Al3GaP2As2 (space group I4/mmm) was studied in WC (remark: doubtful: it includes the strain energy of another functional's geometry), where its energy of mixing from Al2PAs and Ga2PAs in the P4/mmm structure equals 11.92 meV/atom.